Computed values

| Formula | Space group | Functional | Remark | Heat of formation [eV/atom] | experiment |
|---|---|---|---|---|---|
| Nb₄VMo | P-3m1 | HSE06 | - | 0.0 | - |
| ZrIrRhNi | Pmmm | HSE06 | doubtful: it includes the strain energy of another functional's geometry | -0.7 | - |
| CdGa₄Bi₄O | R3m | BEEF-vdW | doubtful: it includes the strain energy of another functional's geometry | -0.1 | - |
| AgPdGa | P-6m2 | r²SCAN | - | -0.3 | - |
| CdPdNiIn | F-43m | SOGGA11 | - | -0.2 | - |
| ordered RbBr₀.₂I₀.₈ | I4/mmm | PBEsol+D3(BJ) | - | -2.0 | - |
| Mg2AgSb | Fm-3m | r²SCAN | - | -0.1 | - |
| Lu₂Mg | P6₃/mmc | HSE06 | - | 0.0 | - |
| WV2Si6 | C222 | SCAN | doubtful: it includes the strain energy of another functional's geometry | -0.4 | - |
| Ti₃MoWAl | I4/mmm | BEEF-vdW | - | -0.2 | - |
| GaAl3P3Sb | Cm | r²SCAN | - | -0.5 | - |
| CaHfCu4Al2 | P-6m2 | MACE-MPA-0 (machine-learned potential) | - | -0.3 | - |
| Sn₄PbSe₅ | I4/m | PBEsol | - | -0.5 | - |
| Ga2AlBSb4 | P3m1 | OFR2 | - | 0.1 | - |
| WO₃ | P2₁/c | LDA | doubtful: it includes the strain energy of another functional's geometry | -2.5 | WO3 (yellow, P21/c): formation enthalpy -840 kJ/mol (298 K) |
| CaMgPd₆ | P4/mmm | HSE06 | doubtful: it includes the strain energy of another functional's geometry | -0.6 | - |
| Cs2HfSe3 | Cmcm | SCAN | doubtful: it includes the strain energy of another functional's geometry | -1.6 | - |
| ScSe | P63/mmc | PBEsol | - | -1.7 | - |
| ordered Cd₀.₇₅Hg₀.₂₅S₀.₅Te₀.₅ | P3m1 | optB88-vdW | doubtful: it includes the strain energy of another functional's geometry | -0.4 | - |
| BeSnGe₂P₄ | I-4 | MACE-MPA-0 (machine-learned potential) | - | -0.1 | - |
| MgCu₂SnOSe₃ | Cm | PBEsol | - | -0.6 | - |
| Ra₄TeSeF₄ | Cmmm | HSE06 | - | -3.1 | - |
| Mg₄HgZnO₆ | P-3m1 | HSE06 | - | -2.1 | - |
| La₂AgSi | Fm-3m | PBEsol | - | -0.4 | - |
| Cs₂Li₂PtO₄ | C2/m | SevenNet-0 (machine-learned potential) | - | -1.2 | - |
| Ti₂Co₃Al | P4/mmm | RPA@PBEsol | doubtful: it includes the strain energy of another functional's geometry | -0.4 | - |
| Ba2SiGe | Amm2 | MS2 | - | -0.5 | - |
| Cu2InFeSe4 | I-42m | PET-OMat-S (machine-learned potential) | - | -0.3 | - |
| Ga3PAsSb | Cm | r²SCAN | - | -0.3 | - |
| ScHfIrCu | F-43m | HSE06 | - | -0.7 | - |
| Li₂LaAlO₄ | I-42m | RPA@r2SCAN | - | -3.0 | - |
| Sr₂AuCu | R3m | r²SCAN | - | -0.4 | - |